Simulation summary

CrPuO6 (space group C2) by r²SCAN+rVV10 → hole mass within layers 14 m_e, hole density of states mass 12 m_e, effective density of valence states at 300 K 1e+21 per cm³, distance to the next valence band of its spin 0.00 eV, distance to the valence top of the other spin 0.35 eV
BaMnGe2Cl8 (space group P-1) by r²SCAN+U+rVV10 → hole mass within layers 8.4 m_e, hole density of states mass 5.5 m_e, effective density of valence states at 300 K 3.2e+20 per cm³, distance to the next valence band of its spin 0.11 eV, distance to the valence top of the other spin 0.19 eV
Sr2PuBr6 (space group C2/m) by r²SCAN+rVV10 → hole mass within layers 3.5 m_e, hole density of states mass 5.4 m_e, effective density of valence states at 300 K 3.2e+20 per cm³, distance to the next valence band of its spin 0.00 eV
CrYI6 (space group C2) by r²SCAN+U+rVV10 → hole mass within layers 2.1 m_e, hole density of states mass 1.2 m_e, effective density of valence states at 300 K 3.5e+19 per cm³, distance to the next valence band of its spin 0.00 eV, distance to the valence top of the other spin 0.07 eV
SnUF6 (space group P2/c) by r²SCAN+rVV10 → hole mass within layers 12 m_e, hole density of states mass 9.7 m_e, effective density of valence states at 300 K 7.6e+20 per cm³, distance to the next valence band of its spin 0.00 eV, distance to the valence top of the other spin 1.63 eV
HfRbH2Cl8 (space group P-1) by r²SCAN+rVV10 → hole mass within layers 8.7 m_e, hole density of states mass 7.4 m_e, effective density of valence states at 300 K 5.1e+20 per cm³, distance to the next valence band of its spin 0.09 eV, distance to the valence top of the other spin 0.10 eV
NiP2F12 (space group P-1) by r²SCAN+U+rVV10 → hole mass within layers 12 m_e, hole density of states mass 13 m_e, effective density of valence states at 300 K 1.1e+21 per cm³, distance to the next valence band of its spin 0.09 eV, distance to the valence top of the other spin 0.14 eV
LaCe2I6 (space group P-1) by r²SCAN+rVV10 → hole mass within layers 2.0 m_e, hole density of states mass 2.7 m_e, effective density of valence states at 300 K 1.1e+20 per cm³, distance to the next valence band of its spin 0.29 eV, distance to the valence top of the other spin 0.18 eV